DFT results

formula	symmetry	case	functional	result
MgCd2O3	Cmc21	-	PBE	volumetric mass density 5.385 g/cm^3; mean nearest-neighbour distance 2.069 Å; cell parameter a 3.502 Å; lattice constant b 18.51 Å; unit cell dimension c 5.654 Å; average distance from the Cd site to its 4 nearest neighbors 2.229 Å
Zn2SSe	R3m	at a pressure of 3 GPa	PBE	volumetric mass density 4.796 g/cm^3; mean nearest-neighbour distance 2.356 Å; min. NN distance for Zn 2.323 Å
Pd2NiAg2Cu7	Pmm2	-	LDA	volumetric mass density 10.51 g/cm^3; mean nearest-neighbour distance 2.548 Å; cell parameter a 3.647 Å; lattice constant b 3.670 Å; unit cell dimension c 11.01 Å; average distance from the Pd site to its 12 nearest neighbors 2.581 Å
SnSrTi2O6	Fm-3m	-	PBEsol	volumetric mass density 5.585 g/cm^3; mean nearest-neighbour distance 2.110 Å; cell parameter a 7.794 Å; average distance from the Sn site to its 12 nearest neighbors 2.755 Å
GaAl2As3	Imm2	-	r2SCAN	volumetric mass density 4.223 g/cm^3; mean nearest-neighbour distance 2.456 Å; cell parameter a 4.016 Å; lattice constant b 12.04 Å; unit cell dimension c 5.669 Å; average distance from the As site to its 4 nearest neighbors 2.457 Å
ZrSeTe	P-6m2	-	PBE+D3(BJ)	volumetric mass density 6.229 g/cm^3; mean nearest-neighbour distance 2.800 Å; cell parameter a 3.738 Å; unit cell dimension c 13.12 Å; average distance from the Zr site to its 6 nearest neighbors 2.800 Å
Cu4SnP10	R3m	-	PBE	volumetric mass density 4.050 g/cm^3; mean nearest-neighbour distance 2.257 Å; cell parameter a 7.347 Å; unit cell dimension c 17.96 Å; mean radius of the first coordination shell around the phosphorus site 2.218 Å
SbTaP2I2	P-6m2	-	PBE+D3(BJ)	volumetric mass density 6.446 g/cm^3; mean nearest-neighbour distance 2.776 Å; cell parameter a 3.823 Å; unit cell dimension c 12.59 Å; average distance from the P site to its 4 nearest neighbors 2.450 Å